Compound	Space group	System	Functional	Remark	Result
La2MgSiO6	#148	-3.6% biaxial strain in (0001), no Poisson relaxation	PBEsol0	-	computed direct band gap 5.898 eV
Cr5VTa4	#123	-	BEEF-vdW	doubtful: it includes the strain energy of another functional's geometry	formation enthalpy -0.01 eV atom⁻¹
VLi3Se4	#44	-	BEEF-vdW	-	net magnetization 0.06 μB/atom
VNbS2Se2	#164	treated as non-magnetic	LDA (VWN)	doubtful: it includes the strain energy of another functional's geometry	energy relative to the ferromagnetically initialized configuration -30.91 meV per V atom
SnHg2SiAs4	#39	-	GGA-PBEsol	-	formation enthalpy 0.05 eV atom⁻¹
Nb3Si2	P4/mbm	-3% biaxial strain in the (110) plane, other dimensions held	MN15-L	-	density of states N(E) averaged over approximately EF ± 0.2 eV 0.641 states/eV per atom
Mg3TiRh4	P4/mmm	+3.6% uniaxial strain along [001], other dimensions held	GGA-PBEsol	doubtful	E(ε) − E(0) 10.38 meV per atom
La2AsSb	#74	-	PET-OMAD-S (machine-learned potential)	-	incompressibility 63 GPa